Computed values

PET-MAD-S 1.6 (machine-learned potential) gives B6Sr in Pm-3m, no. 221 a cell volume per atom of 10.5 Å^3/atom.
PBEsol gives CrMoO6Sr in Cm, no. 8 a cell volume per atom of 16.6 Å^3/atom.
r²SCAN predicts that HgMgSeTe in Pmn21 has a cell volume per atom of 30.8 Å^3/atom.
PET-OMat-S (machine-learned potential) gives CdSe4TeZn4 in R3m, no. 160 (under biaxial strain of +2% in the (0001) plane) a cell volume per atom of 26.6 Å^3/atom.